First-principles data

r²SCAN run on InNbHfC in P-3m1 finished: basal-plane ρ_e-ph at 300 K = 29.42 μΩ cm, ρ_ph(300 K) along c = 65.58 μΩ cm, λ_e-ph = 0.233, electron mean free path λ (300 K) = 11.21 nm
r²SCAN run on ZnAuTi in P-3m1, in the unit cell of TiRhZn finished: basal-plane ρ_e-ph at 300 K = 37.77 μΩ cm, ρ_ph(300 K) along c = 12.26 μΩ cm, λ_e-ph = 0.369, electron mean free path λ (300 K) = 6.712 nm
r²SCAN run on Y3ZnCu2 in P4/mmm finished: basal-plane ρ_e-ph at 300 K = 32.48 μΩ cm, ρ_ph(300 K) along c = 37.99 μΩ cm, λ_e-ph = 0.480, electron mean free path λ (300 K) = 4.141 nm
r²SCAN run on Ti2ScSi2 in P4/mbm finished: basal-plane ρ_e-ph at 300 K = 84.85 μΩ cm, ρ_ph(300 K) along c = 38.43 μΩ cm, λ_e-ph = 0.469, electron mean free path λ (300 K) = 2.306 nm